Simulation summary

With r²SCAN, we obtain for Cu4Ag3 in I4/mmm a Cu–Cu nearest-neighbor distance of 2.46 angstrom, a dNN(Cu–Ag) of 2.69 angstrom and an Ag–Ag nearest-neighbor distance of 2.85 angstrom. With r²SCAN, we obtain for InZrF5 in P21/c a dNN(Zr–F) of 2.02 angstrom and a dNN(In–F) of 2.56 angstrom. Calculations on YZr2 in Cmcm, No. 63 with r²SCAN yield a Zr–Zr nearest-neighbor distance of 3.16 angstrom and a dNN(Y–Zr) of 3.29 angstrom. With r²SCAN, we obtain for Ti3NbSn2N2 in P3m1 a dNN(Ti–N) of 2.07 angstrom, a dNN(Nb–N) of 2.21 angstrom and a dNN(Ti–Sn) of 2.94 angstrom. Calculations on NiIrZnGa in F-43m with r²SCAN yield a dNN(Ir–Zn) of 2.56 angstrom, a dNN(Ni–Ga) of 2.56 angstrom and a dNN(Ni–Zn) of 2.56 angstrom. With r²SCAN, we obtain for YScCu in P-62m, No. 189 a dNN(Sc–Cu) of 2.60 angstrom and a dNN(Y–Cu) of 2.81 angstrom. With r2SCAN+U+rVV10, we obtain for CsYFe2Cl8 in P-1, No. 2 a dNN(Fe–Cl) of 2.23 angstrom, a dNN(Y–Cl) of 2.64 angstrom and a dNN(Cs–Cl) of 3.67 angstrom. Calculations on RbBF4 in Cmcm, No. 63 with r²SCAN yield a dNN(B–F) of 1.40 angstrom and a dNN(Rb–F) of 2.83 angstrom. With r²SCAN, we obtain for LaMg9Ag2 in I41/amd a dNN(Mg–Ag) of 2.87 angstrom and a dNN(La–Mg) of 3.67 angstrom. Calculations on K2NiTeO6 in R3, No. 146 with r2SCAN+U yield a dNN(Ni–O) of 1.90 angstrom, a dNN(Te–O) of 1.94 angstrom and a dNN(K–O) of 2.52 angstrom. With r²SCAN, we obtain for Ba2Al6O11 in Pnnm, No. 58 a dNN(Al–O) of 1.74 angstrom and a dNN(Ba–O) of 2.59 angstrom. Calculations on La2NiAuZn in P21/m, No. 11 with r²SCAN yield a dNN(Ni–Zn) of 2.50 angstrom, a dNN(La–Ni) of 2.73 angstrom and a dNN(Au–Zn) of 2.80 angstrom. Calculations on NbNi2S3 in P21/m, No. 11 with r2SCAN+rVV10 yield a dNN(Ni–S) of 2.21 angstrom and a dNN(Nb–S) of 2.35 angstrom. Calculations on Y3Sc4 in C2/m with r²SCAN yield a Sc–Sc nearest-neighbor distance of 3.26 angstrom and a dNN(Y–Sc) of 3.36 angstrom. With r²SCAN, we obtain for Cu2Ga3Al in P-4m2, No. 115 a dNN(Cu–Al) of 2.48 angstrom and a dNN(Cu–Ga) of 2.48 angstrom. With r2SCAN+rVV10, we obtain for C11H13CrNO5S in P-1, No. 2 a dNN(N–H) of 1.01 angstrom, a dNN(H–C) of 1.09 angstrom, a dNN(C–O) of 1.15 angstrom, a dNN(N–C) of 1.33 angstrom, a C–C nearest-neighbor distance of 1.40 angstrom and a dNN(C–S) of 1.77 angstrom. With r²SCAN, we obtain for SrAu3Sn in I4mm, No. 107 a dNN(Au–Sn) of 2.64 angstrom and a dNN(Sr–Au) of 3.45 angstrom. With r²SCAN, we obtain for YMnNiP2 in I-4m2, No. 119 a dNN(Mn–P) of 2.31 angstrom, a dNN(Ni–P) of 2.31 angstrom and a dNN(Y–P) of 2.98 angstrom. Calculations on La2Ag4GaAl3 in P-4m2, No. 115 with r²SCAN yield a dNN(Ag–Al) of 2.57 angstrom, a dNN(Ag–Ga) of 2.63 angstrom and a dNN(La–Ag) of 3.39 angstrom. Calculations on AgTcF6 in R-3 with r²SCAN yield a dNN(Tc–F) of 1.90 angstrom and a dNN(Ag–F) of 2.33 angstrom. With r²SCAN, we obtain for Ta3Nb4W2 in C2/m, No. 12 a W–W nearest-neighbor distance of 2.77 angstrom, a dNN(Nb–W) of 2.79 angstrom, a dNN(Ta–W) of 2.79 angstrom, a Nb–Nb nearest-neighbor distance of 2.80 angstrom and a dNN(Ta–Nb) of 2.82 angstrom. Calculations on RhVO4 in Pnc2, No. 30 with r²SCAN yield a dNN(V–O) of 1.73 angstrom and a dNN(Rh–O) of 1.99 angstrom. Calculations on FeP4O12 in P-1, No. 2 with r2SCAN+U yield a dNN(P–O) of 1.49 angstrom and a dNN(Fe–O) of 1.97 angstrom. With r²SCAN, we obtain for Hf3Zr in Pmm2, No. 25 a Hf–Hf nearest-neighbor distance of 3.14 angstrom and a dNN(Hf–Zr) of 3.14 angstrom. Calculations on Pu2BrF4 in R-3m, No. 166 with r²SCAN yield a dNN(Pu–F) of 2.41 angstrom and a dNN(Br–F) of 3.28 angstrom. With r2SCAN+rVV10, we obtain for PbAuCl6 in C2/m, No. 12 a dNN(Au–Cl) of 2.30 angstrom and a dNN(Pb–Cl) of 2.59 angstrom. With r²SCAN, we obtain for Mg2Hf3Zr2 in Cmmm, No. 65 a Hf–Hf nearest-neighbor distance of 3.12 angstrom, a Mg–Mg nearest-neighbor distance of 3.12 angstrom and a Zr–Zr nearest-neighbor distance of 3.12 angstrom. Calculations on Cm2Tc2O7 in Fd-3m, No. 227 with r²SCAN yield a dNN(Tc–O) of 2.02 angstrom and a minimum Cm–O interatomic distance of 2.25 angstrom. Calculations on ZrV4Mo5 in P4/mmm, No. 123 with r²SCAN yield a dNN(V–Mo) of 2.63 angstrom and a dNN(Zr–Mo) of 2.87 angstrom. Calculations on Ca2Pd2Zn3 in C2/m, No. 12 with r²SCAN yield a dNN(Pd–Zn) of 2.57 angstrom and a dNN(Ca–Pd) of 2.89 angstrom. With r²SCAN, we obtain for Ba3CrN4 in Pnma, No. 62 a dNN(Cr–N) of 1.73 angstrom and a dNN(Ba–N) of 2.74 angstrom. Calculations on Ti4InGe7 in I-4m2 with r²SCAN yield a Ge–Ge nearest-neighbor distance of 2.58 angstrom, a dNN(In–Ge) of 2.63 angstrom and a dNN(Ti–Ge) of 2.67 angstrom.